{"compound": "borophosphosilicate glass with three B and two P to 14 Si (modelled as Si28B6P4O75)", "system": "reaction P=O + H2O → P(OH)-OH of one molecule with one P=O bond, at one 1.46 Å bond picked for a low product, with the attacked P bonded to 4 O, and the double bond's O to 1 P", "method": "r2SCAN+rVV10", "remark": "the glass is a bond-switching model", "ZPE correction to the barrier measured from the separated reactants (free gas and empty glass) [eV]": 0.03}